compound, symmetry, case, method, density of states within about 0.4 eV of the Fermi level [states/eV per atom], energy relative to the unstrained cell [meV/atom], "mean in-plane stress, positive in tension [GPa]"
trigonal NbWMo₂Se₈, P3m1, "-3% (0001) biaxial strain, out-of-plane dimension fixed", GFN1-xTB (tight binding), 0.298, 17.85, -5.311